rhodium (Fm-3m), suspended 0.98 nm diameter [100]-oriented nanowire, 21 atoms/cell, 300 K, I ∥ wire axis; r²SCAN (remark: not checked against measurements; magnetic here, unlike the bulk, perhaps spuriously; functionals differ widely on its moments); Sharvin conductance at a Fermi-level offset of -0.2 eV: 8.73 G₀; Sharvin conductance at a Fermi-level offset of -0.1 eV: 10.7 G₀; Sharvin conductance at a Fermi-level offset of +0.1 eV: 8.61 G₀; Sharvin conductance at a Fermi-level offset of +0.2 eV: 7.75 G₀
polar orthorhombic (Pca21) ZrO2 with Al on 18.8% of the cation sites and compensating vacancies on 4.69% of the O sites, cell and ions relaxed to zero stress, single Zr26Al6O61 SQS cell, single-domain state, 1 along the long axis, 3 along P measured from the fluorite phase; HSE (remark: not checked against measurements; the polar phase is strongly distorted; functionals disagree widely); piezoelectric coefficient e33: -0.66 C/m²
the gas-phase dissociative ionization e⁻ + PH2(NH2) → PH(NH2) + H⁺ + 2 e⁻; PBE0-D3(BJ)//ωB97X-D3(BJ) (remark: not checked against measurements; a structure keeps a stray imaginary mode); 0 K thermochemical threshold energy: 16.67 eV
diamond cubic Si (Fd-3m), As on Si's site next to Pt on Si's site, charge -1, spin 1, about C3v symmetry, nucleus: Si with 4 Si at 2.35 to 2.36 Å, 5.99 Å from the atom with the most spin, mean of 3 alike; PBEsol on HSE06 geometries (remark: the ground state is unsure; sensitive to the k-mesh); atomic spin population (Voronoi partitioning): 0.012 electrons
SiO2/GaN (polar faces), interstitial H (charge +1; 4.7 Å into the GaN from the interface at the Ga face (0001) of GaN; nearest its centre are H at 0.0 Å, N at 1.0 Å and Ga at 2.0 Å) in a stack; PBEsol on HSE06 geometries (remark: atoms' shifts narrowly missed their lab check; one small model of the interface); initial-state N 1s BE with the defect minus that without it, for one atom 3.2 Å from the defect center: 0.31 eV; initial-state Ga 2p BE with the defect minus that without it, for one atom 3.3 Å from the defect center: 0.32 eV; initial-state N 1s BE with the defect minus that without it, for one atom 3.4 Å from the defect center: 0.32 eV; initial-state Ga 2p BE with the defect minus that without it, for one atom 3.6 Å from the defect center: 0.31 eV
one potassium atom on an unsupported 1H-WSe2 monolayer with a pair of selenium vacancies stacked directly above one another in the two faces; HSE06+rVV10 on r2SCAN+rVV10 geometries (remark: the same calculation in r2SCAN+rVV10 missed its lab check; the top is a crossing of two electronic states; the highest hop lies on one face, not in the crossing); energy of the transition state for crossing the sheet, with the free atom as zero: 3.08 eV; energy at the through-sheet saddle point with respect to an adatom on the defect-free sheet: 4.22 eV
clean AlN(10-10) surface, etch step (*Cl)2(*N)AlCl → the surface without it + AlCl3(g) (AlCl3 leaving; once the site has reacted with 3 Cl2), surface area of 0.93 nm² per cell; rev-vdW-DF2//r2SCAN+rVV10 (remark: not checked against measurements; no saddle was found); activation energy: 2.43 eV
amorphous SiO2 with 4.1 OH per nm², etch step (*O)SiF3 + HCl(g) → *OH + SiClF3(g) (HCl breaking the last Si-O back bond; once the site has reacted with 1 HF), at a site where one Si atom starts bonded to F at 1.56, F at 1.57, F at 1.57, O at 1.59 Å, 1.45 nm² cell; ωB97M-V//r2SCAN+rVV10 (remark: not checked against measurements; one patch of a glass that a learned potential made; one site of one small amorphous model; the surface is metastable, as it has a lower form); binding energy of the reactant on the surface before reaction (negative if bound): -0.28 eV; energy of reaction between the separated reactants and the separated products: 0.48 eV; overall reaction energy at the most favorable site found, separated reactants to separated products: 0.42 eV; ΔE from separated reactants to adsorbed products, prior to desorption: 0.08 eV; E_des of the gaseous product: 0.40 eV
gaseous BH3, name: borane; ωB97X-D3(BJ); zero-point energy EZP: 0.716 eV
bare monoclinic HfO2(001), ordered monolayer of the thiol C6H6S (R-SH → RS* + H*, R = phenyl, H* on a surface anion), 3.79 molecules per nm², 2 per cell; BEEF-vdW on rev-vdW-DF2 geometries (remark: this kind of calculation missed its lab check; such changes were mostly too negative); change in work function after coating, taken as the vacuum-level step with band bending neglected: -1.20 eV
isolated Cl⁰–Sb⁰ atom pair, most stable electronic state found within the spin-unrestricted approach; scalar-relativistic r2SCAN; net number of unpaired spins at a separation of 0.6 Å: 2; net number of unpaired spins at a separation of 0.7 Å: 2; net number of unpaired spins at a separation of 0.8 Å: 2; net number of unpaired spins at a separation of 0.9 Å: 2; net number of unpaired spins at a separation of 1 Å: 2; net number of unpaired spins at a separation of 1.1 Å: 2
amorphous InGaZnO4 of low density (4.75 g/cm³), Ga atom (bonded to 4 O; 3.48 Å from the defect) at an O vacancy (charge +2; the missing O was bonded to 2 In and 1 Ga; nearest metals Ga at 1.7 Å, In at 2.5 Å, In at 2.7 Å, Zn at 3.1 Å and In at 3.4 Å); r²SCAN (remark: not checked against measurements; a learned potential made the glass; without the cell's charged background, about 0.2 eV higher per unit of positive charge; with the core hole its sign may differ); initial-state gallium 1s core-electron binding energy minus its mean value in the film without defects: -0.10 eV; initial-state Ga 1s core-level binding energy shift relative to the same atom in the defect-free structure: 0.12 eV